Crystal & Symmetry & Method & Remark & Result \\
\hline
WNb2S6 & P-6m2 & BEEF-vdW & - & V/N 21 Å³/atom \\
Cu3Cd2AsO6 & C2/m & MACE-MPA-0 (machine-learned potential) & - & bulk modulus B 106 GPa \\
In4HgTe3 & Cmmm & LDA & doubtful: it includes the strain energy of another functional's geometry & energy difference ΔE with respect to the P2/c ordered configuration 6.764 meV per atom \\
InGaAlSb3 & P3m1 & SCAN & - & E_f -0.2 eV atom⁻¹ \\